Calculated properties

We ran r2SCAN on Ni$_{4}$TiHf$_{2}$Sb$_{4}$ (I-42m) and found that its optical permittivity ε$_{opt}$ is 18.4, its ionic dielectric constant is 4.15, its refractive index is 4.29, its n$_{max}$ − n$_{min}$ is 0.072, its sub-gap reflectivity R is 0.387 and its electronic polarizability is 43.2 Å³ per formula unit.

We ran r²SCAN and r²SCAN+rVV10 on ScCuBaTe$_{2}$Se (Cmcm) and found that its optical permittivity ε$_{opt}$ is 9.22, its ionic dielectric constant is 10.4, its refractive index is 3.04, its n$_{max}$ − n$_{min}$ is 0.277, its sub-gap reflectivity R is 0.255 and its electronic polarizability is 28.3 Å³ per formula unit.

When cubic K2PtBr6 (Fm-3m) is calculated with r²SCAN and r²SCAN+rVV10 (remark: has imaginary modes), the optical permittivity ε$_{opt}$ is 4.06, the refractive index is 2.01, the n$_{max}$ − n$_{min}$ is 0.000, the sub-gap reflectivity R is 0.113, the electronic polarizability is 32.2 Å³ per formula unit and the max. polar LO freq. is 244 cm^-1.

When YCa$_{2}$SbO$_{6}$ (R3) is calculated with r2SCAN, the optical permittivity ε$_{opt}$ is 3.64, the ionic dielectric constant is 10.0, the refractive index is 1.91, the n$_{max}$ − n$_{min}$ is 0.026, the sub-gap reflectivity R is 0.098 and the electronic polarizability is 15.0 Å³ per formula unit.

When La2GeRuO8 (C2) is calculated with HSE06, the optical permittivity ε$_{opt}$ is 4.70, the refractive index is 2.17, the n$_{max}$ − n$_{min}$ is 0.137, the sub-gap reflectivity R is 0.136 and the electronic polarizability is 21.2 Å³ per formula unit.

When La2Ti2O7 (Cmc21) is calculated with HSE06, the optical permittivity ε$_{opt}$ is 4.71, the refractive index is 2.17, the n$_{max}$ − n$_{min}$ is 0.076, the sub-gap reflectivity R is 0.136 and the electronic polarizability is 18.4 Å³ per formula unit.

We ran HSE06 on NiO$_{2}$ (R-3m) and found that its optical permittivity ε$_{opt}$ is 8.74, its refractive index is 2.96, its n$_{max}$ − n$_{min}$ is 1.560, its sub-gap reflectivity R is 0.245 and its electronic polarizability is 5.01 Å³ per formula unit.

When NiP2O6 (C2/c) is calculated with HSE06, the optical permittivity ε$_{opt}$ is 2.71, the refractive index is 1.65, the n$_{max}$ − n$_{min}$ is 0.019, the sub-gap reflectivity R is 0.060 and the electronic polarizability is 9.01 Å³ per formula unit.

We ran HSE06 on Er(OH)3 (P63/m, no. 176) and found that its optical permittivity ε$_{opt}$ is 3.02, its refractive index is 1.74, its n$_{max}$ − n$_{min}$ is 0.048, its sub-gap reflectivity R is 0.073 and its electronic polarizability is 5.59 Å³ per formula unit.

We ran r²SCAN+U and HSE06 on SrMo2(PO4)3 (P-1) and found that its optical permittivity ε$_{opt}$ is 3.15, its ionic dielectric constant is 6.36, its refractive index is 1.77, its n$_{max}$ − n$_{min}$ is 0.080, its sub-gap reflectivity R is 0.078 and its electronic polarizability is 24.6 Å³ per formula unit.

When TbCs$_{3}$F$_{6}$ (Fm-3m) is calculated with HSE06, the optical permittivity ε$_{opt}$ is 2.07, the refractive index is 1.44, the n$_{max}$ − n$_{min}$ is 0.000, the sub-gap reflectivity R is 0.032 and the electronic polarizability is 15.5 Å³ per formula unit.

We ran r²SCAN and r²SCAN+rVV10 on AlYSe$_{3}$ (Ama2) and found that its optical permittivity ε$_{opt}$ is 5.23, its ionic dielectric constant is 3.76, its refractive index is 2.29, its n$_{max}$ − n$_{min}$ is 0.285, its sub-gap reflectivity R is 0.153 and its electronic polarizability is 20.1 Å³ per formula unit.

When okayamalite (Ca$_{2}$SiB$_{2}$O$_{7}$) is calculated with r2SCAN, the optical permittivity ε$_{opt}$ is 2.99, the ionic dielectric constant is 5.79, the refractive index is 1.73, the n$_{max}$ − n$_{min}$ is 0.003, the sub-gap reflectivity R is 0.072 and the electronic polarizability is 11.6 Å³ per formula unit.

We ran HSE06 on 2H-WTe$_{2}$ (P6$_{3}$/mmc) and found that its optical permittivity ε$_{opt}$ is 13.8, its refractive index is 3.71, its n$_{max}$ − n$_{min}$ is 1.297, its sub-gap reflectivity R is 0.331 and its electronic polarizability is 14.9 Å³ per formula unit.

We ran r²SCAN+U and HSE06 on Mo$_{2}$FeCsO$_{8}$ (P-3) and found that its optical permittivity ε$_{opt}$ is 3.20, its ionic dielectric constant is 4.95, its refractive index is 1.79, its n$_{max}$ − n$_{min}$ is 0.096, its sub-gap reflectivity R is 0.080 and its electronic polarizability is 22.3 Å³ per formula unit.

We ran r²SCAN and r²SCAN+rVV10 on CsCl-type RbBr (Pm-3m) and found that its optical permittivity ε$_{opt}$ is 2.79, its ionic dielectric constant is 3.50, its refractive index is 1.67, its n$_{max}$ − n$_{min}$ is 0.000, its sub-gap reflectivity R is 0.063 and its electronic polarizability is 6.04 Å³ per formula unit. Measurements on RbBr (Fm-3m) find an electronic permittivity of 2.3 (square of refractive index). Measurements on RbBr (fcc, Fm-3m) find a refractive index of 1.5528 (at 589 nm).

When Nb$_{4}$Ti$_{3}$BaO$_{17}$ (Cmcm) is calculated with HSE06, the optical permittivity ε$_{opt}$ is 4.93, the refractive index is 2.22, the n$_{max}$ − n$_{min}$ is 0.037, the sub-gap reflectivity R is 0.144 and the electronic polarizability is 42.8 Å³ per formula unit.

When BiSnBS4 (P21) is calculated with r²SCAN and r²SCAN+rVV10, the optical permittivity ε$_{opt}$ is 7.68, the ionic dielectric constant is 19.1, the refractive index is 2.77, the n$_{max}$ − n$_{min}$ is 0.451, the sub-gap reflectivity R is 0.221 and the electronic polarizability is 26.8 Å³ per formula unit.

We ran r²SCAN and HSE06 on Co$_{3}$Rb$_{2}$S$_{4}$ (Ibam) and found that its optical permittivity ε$_{opt}$ is 4.88, its ionic dielectric constant is 3.68, its refractive index is 2.21, its n$_{max}$ − n$_{min}$ is 0.352, its sub-gap reflectivity R is 0.142 and its electronic polarizability is 27.6 Å³ per formula unit.

When fibrous red P (P-1) is calculated with r²SCAN and r²SCAN+rVV10, the optical permittivity ε$_{opt}$ is 7.86, the ionic dielectric constant is 0.21, the refractive index is 2.80, the n$_{max}$ − n$_{min}$ is 0.701, the sub-gap reflectivity R is 0.225 and the electronic polarizability is 3.69 Å³ per formula unit. Experiment gives P (black phosphorus, Cmce) a size of the birefringence of 0.245 (at 520 nm). Experiment gives P (yellow, I-43m) a refractive index of 2.1168.

We ran HSE06 on In$_{2}$AgAsS$_{2}$ (I-4m2) and found that its optical permittivity ε$_{opt}$ is 7.56, its refractive index is 2.75, its n$_{max}$ − n$_{min}$ is 0.104, its sub-gap reflectivity R is 0.218 and its electronic polarizability is 25.1 Å³ per formula unit.

When NbInB$_{2}$O$_{6}$ (Pmn2$_{1}$) is calculated with r2SCAN (remark: has imaginary modes), the optical permittivity ε$_{opt}$ is 3.95, the ionic dielectric constant is 17.6, the refractive index is 1.99, the n$_{max}$ − n$_{min}$ is 0.049, the sub-gap reflectivity R is 0.109 and the electronic polarizability is 16.7 Å³ per formula unit.

When MnTe$_{6}$O$_{13}$ (R-3) is calculated with r²SCAN+U and HSE06, the optical permittivity ε$_{opt}$ is 4.55, the ionic dielectric constant is 20.8, the refractive index is 2.13, the n$_{max}$ − n$_{min}$ is 0.125, the sub-gap reflectivity R is 0.131 and the electronic polarizability is 38.3 Å³ per formula unit.

We ran r2SCAN on triclinic SmBO$_{3}$ and found that its optical permittivity ε$_{opt}$ is 3.44, its ionic dielectric constant is 8.21, its refractive index is 1.85, its n$_{max}$ − n$_{min}$ is 0.127, its sub-gap reflectivity R is 0.090 and its electronic polarizability is 6.29 Å³ per formula unit.